Simulation summary

1. Na2SnCl5F [#8]: HSE06 calculated band gap E_g 4.1 eV
2. Mg2HgZn2Se5 (magnesium mercury zinc selenide) [#119]: PET-MAD-S 1.6+D3(BJ) (machine-learned potential) bulk modulus B_0 54 GPa
3. Ga2Al2BAs5 [#160]: r²SCAN+rVV10 calculated min. direct gap 0.416 eV
4. LiNiP (lithium nickel phosphide) [#129], at the lattice parameters of RhNiP: HISS density of electronic states g(E) within roughly 0.2 eV on either side of the Fermi level 0.470 states/eV per atom
5. CsPbBiI6 (cesium lead bismuth iodide) [#149]: PET-MAD-S 1.6 (machine-learned potential) (remark: without LO-TO splitting) highest Γ-point phonon frequency 121 cm⁻¹
6. ZrTi3N2 (zirconium titanium nitride) [#38]: HSE06 bulk modulus B_0 214 GPa
7. Mg2PbSiSb4 [I-4], -1.6% biaxial strain in the (001) plane: r²SCAN (remark: without LO-TO splitting) highest Γ-point phonon frequency 329 cm⁻¹
8. Mg2Sc6C (magnesium scandium carbide) [#225]: LDA bulk modulus B_0 67 GPa